Calculated properties

According to GGA-PBEsol, orthorhombic ErHfC4 in Pmmm (+0.5% biaxial strain parallel to (010)) has a net spin moment of 0.40 Bohr magnetons per atom.

According to r²SCAN, tetragonal Mg6CuMnO8 in P4/mmm has a net spin moment of 0.25 Bohr magnetons per atom.

At the PBE+U level, hexagonal InMnO3 in P63cm shows a net spin moment of 0.00 Bohr magnetons per atom.

At the DFT-LDA level, MnFeCo3Ni3 in P-4m2 (+2% biaxial strain in the (001) plane) shows a net spin moment of 1.38 Bohr magnetons per atom.

At the DFT-LDA level, hexagonal MnFeGe in P63/mmc (-0.5% biaxial strain parallel to (0001)) shows a net spin moment of 0.84 Bohr magnetons per atom.

At the HSEsol level, wolframite nickel(II) tungstate (+1.5% uniaxial strain parallel to [001]) shows a net spin moment of 0.33 Bohr magnetons per atom.

According to PBE+U, orthorhombic FeCr2PtO6 in Cmmm has a net spin moment of 1.02 Bohr magnetons per atom.

According to r²SCAN, rhombohedral BiFeS3 in R3m (at a pressure of 8 GPa) (remark: doubtful) has a net spin moment of 0.51 Bohr magnetons per atom.

At the r²SCAN level, orthorhombic Ca3Ti2VO9 in Cmcm shows a net spin moment of 0.07 Bohr magnetons per atom.

According to HSE, tetragonal Pb2TiRuO6 in I4/m (-0.8% uniaxial strain parallel to [001]) has a net spin moment of 0.20 Bohr magnetons per atom.

According to LDA (VWN), cubic molybdenum monocarbide (cell parameters taken from NbC) has a net spin moment of 0.00 Bohr magnetons per atom.

According to GGA-PBEsol, cubic CdNi3O4 in Pm-3m (+1% uniaxial strain parallel to [111]) (remark: doubtful) has a net spin moment of 0.19 Bohr magnetons per atom.